DFT results

r2SCAN+rVV10 gives NiSb₂(101) deposited on Ge(100) (remark: this method failed a lab check: work of separation) an ideal work of separation (W_sep) of 1.34 J m-2.